DFT results

| Compound | Symmetry | Case | Theory | Result |
|---|---|---|---|---|
| ZnNiRhAl | Imm2 | - | AM05 | density of states within about 0.4 eV of the Fermi level 0.413 states/eV per atom |
| GaBP₂ | P-4m2 | - | PET-OMAD-S (machine-learned potential) | lowest optical phonon at the zone centre (negative if imaginary) 157.9 cm⁻¹; mean lattice thermal conductivity at 300 K 80.55 W/(m K); lattice thermal conductivity across the c axis at 300 K 91.91 W/(m K); lattice thermal conductivity along the c axis at 300 K 57.83 W/(m K); mean lattice thermal conductivity at 300 K with a single isotope of each element 88.22 W/(m K) |
| V₃Zr₃C₅N | P4/mmm | on the lattice of Ti3V3C5N | HSE | theoretical band gap 0.00 eV |
| NbSi₃CGe₃ | Pmm2 | - | r²SCAN | density 4.460 g/cm³; mean distance to the nearest neighbour 2.175 Å; lattice constant a 3.809 Å; lattice constant b 7.295 Å; lattice constant c 5.454 Å; mean distance from the Nb site to its 2 nearest neighbours 2.125 Å |